Task: estimate the PBEsol on HSE06 bands + SOC result for SiGe (space group P4322).
Answer: μp at room temperature (isotropic average) 1495 cm² V⁻¹ s⁻¹, basal-plane hole mobility at room temperature 1381 cm² V⁻¹ s⁻¹, hole mobility along the c axis at room temperature 1722 cm² V⁻¹ s⁻¹, hole mobility along the stress direction at room temperature 1722 cm² V⁻¹ s⁻¹ and mean transverse hole mobility μh (⊥ loading axis, T = 300 K) 1381 cm² V⁻¹ s⁻¹